Within DFT (r2SCAN), the tetragonal Pt4PdMn5(310) surface (P4/m) is found to have a surface energy of 2.01 J/m2.